Calculated properties

r²SCAN on r²SCAN+rVV10 geometries run on Mo(110) with half a monolayer of O adsorbed at three-fold hollows in a (2×1) pattern, surface Mo atom (bonded to O and 10 Mo, and to C and O of the adsorbate; 1.1 Å below the adsorbate-free surface's top heavy atom; one of 2 alike) beside reacted Mo(CO)6 (split into C5MoO5 (on Mo and O) and CO (on Mo)), coverage 0.89 per nm² (remark: other products may be lower) finished: Bader atomic charge q(Mo) in the electronic ground state = 0.48 e, Bader charge on Mo in the core-hole state, including the charge of the hole = 0.03 e, max–min spread in initial-state Mo 3d5/2 chemical shifts among like atoms = 0.15 eV
LAK + Boltzmann transport with a constant relaxation time run on Ni2Ga (P63/mmc), r2SCAN structure (remark: the same calculation in r2SCAN missed its lab check on Hall coefficients for a constant mean free path; the lattice has imaginary phonons at 295 K in one or more functionals; a component's sign depends on the scattering that is assumed; so anisotropic that a polycrystal's value can lie far from the mean) finished: low-field Hall coefficient R0 for H ∥ a at T = 295 K = -0.464 ×10⁻¹⁰ m³/C, ordinary Hall coefficient R0 in the low-field limit (T = 295 K, H ∥ c, negative for electrons) = 1.82 ×10⁻¹⁰ m³/C, ordinary Hall coefficient R0 in the weak-field limit at 295 K, averaged over directions (negative for electron-like carriers) = 0.296 ×10⁻¹⁰ m³/C
RPBE//rev-vdW-DF2 run on the reaction Ru(CH3C(CH)C(CH2)CH3)(CO)3* → Ru(CO)3* + CH3C(CH)C(CH2)CH3* on Ru(10-11) finished: activation energy from the adsorbed reactant = 0.30 eV
r2SCAN run on InGaZnO4 (amorphous, quench rate = 3 K/ps), O atom (bonded to 1 In, 1 Ga and 2 Zn; 2.65 Å from the defect) at an O vacancy holding one H (charge -1; as H on metal; the missing O was bonded to 2 Ga and 1 Zn; nearest metals Zn at 1.4 Å, Ga at 1.4 Å, Ga at 2.0 Å, Zn at 3.4 Å and Zn at 3.7 Å) (remark: such values missed their lab check; a learned potential made the glass; it may ionize in a larger cell; metals trap two of the electrons, and in HSE06 such forms are almost never as stable as charge +1) finished: ¹⁷O NMR quadrupolar coupling parameter C_Q = -3.54 MHz, EFG asymmetry parameter η = 0.56
r2SCAN run on interstitial F in amorphous In-Ga-Zn-O with an In:Ga:Zn atomic ratio of 1:3:6, charge -1, as a fluoride ion, with F bonded to Ga at 1.95 Å, Zn at 2.02 Å (remark: a learned potential made the glass) finished: highest harmonic frequency from a partial Hessian of the defect atoms only = 368 cm^-1, net Bader charge of that fluorine atom = -0.79 e
scalar-relativistic Hartree-Fock run on Al + Fe system (two neutral atoms in free space), lowest electronic state found, spin-unrestricted (remark: unlike r2SCAN's) finished: net number of unpaired electrons at 0.9 Å = 3, net number of unpaired electrons at 1 Å = 3, net number of unpaired electrons at 1.1 Å = 5, net number of unpaired electrons at 1.2 Å = 5, net number of unpaired electrons at 1.3 Å = 5, net number of unpaired electrons at 1.4 Å = 5
r²SCAN+rVV10 run on XeF2 adsorption complex on OH-covered amorphous HfO2, with 6.7 OH groups/nm², coverage 0.84 per nm², intact (remark: one small patch, and a learned potential made the glass; at best metastable, as a reacted form is lower in r2SCAN+rVV10) finished: total Bader charge summed over the adsorbate atoms, net of nuclear charge = -0.03 e, vacuum level shift ΔE_vac due to adsorption = -0.20 eV
HSE06 on r²SCAN geometries run on LiTaO3 (R3c), LiNbO3-type structure, in hydrostatic tension (remark: on a coarse k-mesh that may miss the band edges) finished: Eg at the highest stress reached with r2SCAN = 5.05 eV